| Formula | Symmetry | System | Method | V/N [A^3/atom] |
|---|---|---|---|---|
| SnSi₅C₆ | P3m1 | under biaxial strain of +1.2% in the (0001) plane | GFN1-xTB (tight binding) | 11.8 |
| Zn₃InAlO₆ | R3m | - | PET-OMat-S (machine-learned potential) | 11.9 |
| Cd3Zn4S4Se3 | R3m | - | SevenNet-l3i5+D3(BJ) (machine-learned potential) | 23.2 |
| Nb4AsP3 | Cm | - | DFT (PBEsol) | 15.9 |